Calculations on an O vacancy with added S near the interface of amorphous Al2O3 on amorphous InGaZnO4 (0.6 Å into the amorphous Al2O3 from interface 1) with HISS (remark: one site in one model; a lower structure may be missing; includes a wider rearrangement of the stack; its depth differs with its charge; not checked against measurements) yield a passivation reaction energy (negative if exothermic) exchanging atoms with orthorhombic S8 (Fermi level at mid-gap of amorphous InGaZnO4) of 1.04 eV and an E_pass for H2S passivation with H2 evolution, negative if exothermic, E_F = midgap of amorphous InGaZnO4 of 1.53 eV.